Calculated properties

With transition-state theory on ωB97M-V//r2SCAN+rVV10, we obtain for the reaction O-H* + Hf(NMe2)4 → O-Hf(NMe2)3* + HNMe2 (Hf(NMe2)4 = tetrakis(dimethylamido)hafnium) at a full inhibitor layer of bis(dimethylamino)dimethylsilane (bound by SiMe2(NMe2)2 + H* → SiC4H12N* + C2H7N; 1.7 per nm²) on amorphous HfO2 with 6.7 OH per nm² (1.19 nm² cell, gas at 10 Pa) (remark: not checked against measurements; from a constrained structure, not a true saddle; includes a rearrangement of the surface; one patch of a glass that a learned potential made; the top may be a constrained point on the way into the layer; with estimated vibrations) a Arrhenius activation energy of the reaction from the adsorbed state (250 °C) of 0.83 eV, a log10 of the rate constant of the reaction from the adsorbed state in s⁻¹ (250 °C) of 0.3, a log10 of the reverse rate constant in s⁻¹ (250 °C) of 1.8 and a log10 of the reaction probability per collision (250 °C) of -9.8.
Calculations on the reaction [C6H6N]* + TiI4 → I* + [C6H6N]TiI3* at a full inhibitor layer of aniline (bound by aniline → C6H6N* + ½ H2; 4.5 per nm²), less one molecule per cell, on bare TiN(100) surface (1.78 nm² slab cell, gas phase at 10 Pa) with transition-state theory on rev-vdW-DF2//r2SCAN+rVV10 (remark: not checked against measurements; its electronic state is in doubt; with estimated vibrations) yield a log10 of the rate constant of the reaction from the adsorbed state in s⁻¹ (400 °C) of 5.2.
Calculations on the reaction Ru(tmm)(CO)3 → Ru(tmm)(CO)2* + CO (Ru(tmm)(CO)3 = tricarbonyl(trimethylenemethane)ruthenium) at a full inhibitor layer of octylphosphonic acid (bound by OctPO3H2 + OH* → PC8H18O3* + H2O; 4.1 per nm²) on amorphous SiO2 film surface with an areal OH density of 4.1/nm² (supercell area of 1.45 nm²) with rev-vdW-DF2//r2SCAN+rVV10 (remark: not checked against measurements; from a constrained structure, not a true saddle; one patch of a glass that a learned potential made; the slab has a lower form) yield a transition-state energy (relative to the separated reactants) of 6.11 eV, an activation barrier (from the adsorbed state) of 6.61 eV and a shift of the transition-state energy by the inhibitor (inhibited less uninhibited surface, each at its best site) of 5.03 eV.
With transition-state theory on r2SCAN+rVV10, we obtain for the reaction CCTBA → Co2(CO)5(C6H10)* + CO* (CCTBA = dicobalt hexacarbonyl tert-butylacetylene) at a full inhibitor layer of aniline (bound by aniline → C6H6N* + ½ H2; 1.9 per nm²) on clean (0001) facet of Ru (1.57 nm² slab cell, gas phase at 10 Pa) (remark: not checked against measurements; from a constrained structure, not a true saddle; other bonds change too; the top may be a constrained point on the way into the layer; with estimated vibrations) a log10 of the net rate per site in s⁻¹, ignoring competing reactions (150 °C) of 4.1, a log10 of the net rate per site in s⁻¹, ignoring competing reactions (250 °C) of 4.1 and a log10 of the net rate per site in s⁻¹, ignoring competing reactions (350 °C) of 4.0.
Calculations on the reaction C8H17S* + H2O → OctSH + OH* at a full inhibitor layer of 1-octanethiol (bound by OctSH → C8H17S* + ½ H2; 6.1 per nm²) on bare W(110) (1.48 nm² cell) with r2SCAN+rVV10 (remark: this method missed its lab check on layers' densities and losses; a higher saddle may lie on the way) yield a transition-state energy (relative to the separated reactants) of 1.17 eV.